{"compound": "6H-Ba3LuIr2O9", "method": "r2SCAN meta-GGA", "net magnetization [μB per atom]": 0.1}